Simulation summary

compound & system & method & remark & minimum energy thermochemically required for the reaction at 0 K [eV] \\
\hline
the gas-phase ion-pair formation e⁻ + ZrEtCl2 → ZrCl2⁻ + C2H5⁺ + e⁻ & - & ωB97M-V//ωB97X-D3(BJ) & not checked against measurements & 9.44 \\
Si(SiH$_3$)Cl$_2$⁻ formation by electron attachment to gas-phase Si(SiH$_3$)Cl$_3$ with loss of a neutral chlorine atom & - & CCSD(T)//ωB97X-D3(BJ) & not checked against measurements & 2.13 \\
gas-phase dissociative ionization e⁻ + InMe2(StBu) → InMe(StBu) + CH3⁺ + 2 e⁻ & - & ωB97M-V//ωB97X-D3(BJ) & not checked against measurements & 12.44 \\
electron-impact fragmentation of ScCl$_3$(AsH$_3$) gas into the cation ScCl$_2$(AsH$_3$)⁺ and the atomic anion Cl⁻ & - & ωB97M-V//ωB97X-D3(BJ) & not checked against measurements & 7.97 \\
e + RuI$_3$ → I + RuI$_2$+ + 2e (dissociative ionization, gas phase) & - & CCSD(T)//ωB97X-D3(BJ) & not checked against measurements; includes a large, rough spin-orbit shift; a ground state's spin is unsure & 10.37 \\
gas-phase dissociative electron attachment e⁻ + Pd(allyl)H → Pd(allyl)⁻ (rearranged) + H & - & PBE0-D3(BJ)//ωB97X-D3(BJ) & not checked against measurements & 1.75 \\
gas-phase dissociative electron attachment e⁻ + GaH2(NHMe) → GaH(NHMe)⁻ + H & - & r2SCAN-D4//ωB97X-D3(BJ) & not checked against measurements & 2.19 \\
gas-phase dissociative ionization e⁻ + IrH(chd) → IrH⁺ + chd + 2 e⁻ & chd: 1,3-cyclohexadiene & ωB97M-V//ωB97X-D3(BJ) & not checked against measurements & 11.68 \\
the gas-phase dissociative electron attachment e⁻ + NBr3 → NBr2 + Br⁻ & - & r2SCAN-D4//ωB97X-D3(BJ) & not checked against measurements & -2.30 \\
loss of H⁻ from V(O)H$_2$ on gas-phase electron attachment to leave neutral V(O)H & - & CCSD(T)//ωB97X-D3(BJ) & not checked against measurements; some of this molecule's thresholds have a large triples correction & 1.84 \\
gas-phase ion-pair formation e⁻ + In(OMe)2 → In(OMe)⁺ + OCH3⁻ + e⁻ & - & PBE0-D3(BJ)//ωB97X-D3(BJ) & not checked against measurements & 7.83 \\
EI fragmentation of gaseous Zr(SH) to Zr⁺ (Zr(SH) + e⁻ → Zr⁺ + SH + 2e⁻) & - & r2SCAN-D4//ωB97X-D3(BJ) & not checked against measurements; a ground state's spin is unsure; an atom's spin-orbit lowering may be too small; the neutral has a lower form & 10.24 \\
the gas-phase dissociative electron attachment e⁻ + Rh(OAc) → Rh + OAc⁻ & - & B2GP-PLYP-D3(BJ)//ωB97X-D3(BJ) & not checked against measurements; a ground state's spin is unsure; an atom's spin-orbit lowering may be too small & 0.38 \\
gas-phase ion-pair formation e⁻ + SnMe2(NMe2) → SnMe2⁺ + NMe2⁻ + e⁻ & - & PBE0-D3(BJ)//ωB97X-D3(BJ) & not checked against measurements & 8.73 \\
gas-phase dissociative ionization e⁻ + BBr3(PMe3) → BBr2(PMe3)⁺ + Br + 2 e⁻ & - & PBE0-D3(BJ)//ωB97X-D3(BJ) & not checked against measurements & 9.39 \\
gas-phase dissociative electron attachment e⁻ + WF5(OSiMe3) → WF5 + OSiMe3⁻ & - & PBE0-D3(BJ)//ωB97X-D3(BJ) & not checked against measurements & 1.90 \\
gas-phase dissociative electron attachment e⁻ + Zr(OMe)2 → Zr(OMe)⁻ + OCH3 & - & ωB97M-V//ωB97X-D3(BJ) & not checked against measurements; a ground state's spin is unsure; spin-contaminated & 4.51 \\
gas-phase dissociative ionization e⁻ + Zn(dmae)2 → Zn(dmae)⁺ + dmae + 2 e⁻ & dmae: 2-dimethylaminoethoxo & r2SCAN-D4//ωB97X-D3(BJ) & not checked against measurements & 10.54 \\
gas-phase dissociative electron attachment e⁻ + Zr(CH2SiMe3)Cl3 → ZrCl3⁻ + CH2SiMe3 & - & B2GP-PLYP-D3(BJ)//ωB97X-D3(BJ) & not checked against measurements; a ground state's spin is unsure; spin-contaminated & 1.96 \\
gas-phase dissociative ionization e⁻ + MoCpCl2 → MoCpCl + Cl⁺ + 2 e⁻ & - & PBE0-D3(BJ)//ωB97X-D3(BJ) & not checked against measurements & 16.88 \\
gas-phase dissociative ionization e⁻ + AlMeEt → AlEt⁺ + CH3 + 2 e⁻ & - & r2SCAN-D4//ωB97X-D3(BJ) & not checked against measurements & 9.30 \\
e + CCl$_3$Br → Cl + CCl$_2$Br+ + 2e (dissociative ionization, gas phase) & - & PBE0-D3(BJ)//ωB97X-D3(BJ) & - & 10.76 \\
gas-phase dissociative ionization e⁻ + ZnEt(NEtMe) → Zn(NEtMe) + C2H5⁺ + 2 e⁻ & - & ωB97M-V//ωB97X-D3(BJ) & not checked against measurements & 11.01 \\
the gas-phase dissociative ionization e⁻ + IrI(CO)2 → IrI(CO) + CO⁺ + 2 e⁻ & - & PBE0-D3(BJ)//ωB97X-D3(BJ) & not checked against measurements; includes a large, rough spin-orbit shift; a ground state's spin is unsure & 16.63 \\
the gas-phase dissociative electron attachment e⁻ + BF2Cl → BF2 + Cl⁻ & - & B2GP-PLYP-D3(BJ)//ωB97X-D3(BJ) & not checked against measurements & 1.63 \\
the gas-phase dissociative electron attachment e⁻ + GaOBr → GaO⁻ + Br & - & PBE0-D3(BJ)//ωB97X-D3(BJ) & not checked against measurements & 0.72 \\
electron-induced loss of a singly charged chlorine cation from gas-phase CoCl(NH$_2$) leaving neutral Co(NH$_2$) and 2 free electrons & - & B2GP-PLYP-D3(BJ)//ωB97X-D3(BJ) & not checked against measurements; an electronic state is unsure & 17.58 \\
RuO$_2$I⁻ formation by electron attachment to gas-phase RuO$_2$I$_2$ with loss of a neutral iodine atom & - & CCSD(T)//ωB97X-D3(BJ) & not checked against measurements; some of this molecule's thresholds have a large triples correction & -1.83 \\
gas-phase dissociative electron attachment e⁻ + guan → (CH3)2NC(N)NCH(CH3)2⁻ + iPr & parent molecule: the neutral radical of the N,N'-diisopropyl-2-dimethylamidoguanidinato ligand & ωB97M-V//ωB97X-D3(BJ) & not checked against measurements & 1.17 \\
gas-phase dissociative electron attachment e⁻ + MnCp(OH) → MnCp⁻ + OH & - & PBE0-D3(BJ)//ωB97X-D3(BJ) & not checked against measurements & 3.50 \\
electron-induced loss of a singly charged oxygen cation from gas-phase SbOBr leaving neutral SbBr and 2 free electrons & - & B2GP-PLYP-D3(BJ)//ωB97X-D3(BJ) & not checked against measurements & 18.12 \\
gas-phase dissociative ionization e⁻ + OMCTS → C7H21O4Si4⁺ (SMILES C[Si]1O[Si](C)(C)O[Si](C)(C)O[Si](C)(C)O1) + CH3 + 2 e⁻ & parent molecule: octamethylcyclotetrasiloxane & ωB97M-V//ωB97X-D3(BJ) & not checked against measurements & 9.60 \\